Calculated properties

When the reaction [CHO2]* + Hf(NMe2)4 → NMe2* + [CHO2]Hf(NMe2)3 (Hf(NMe2)4 = tetrakis(dimethylamido)hafnium) at a full inhibitor layer of HCOOH (bound by HCOOH + OH* → CHO2* + H2O; 4.1 per nm²) on amorphous SiO₂ with 4.1×10¹⁴ OH/cm² (1.45 nm² periodic slab model) is calculated with optB88-vdW//r²SCAN+rVV10 (remark: not checked against measurements; an unconfirmed saddle; one patch of a glass that a learned potential made; the slab has a lower form), the ΔE_TS (vs. separated reactants) is 0.06 eV and the transition-state energy relative to the adsorbed state is 1.13 eV.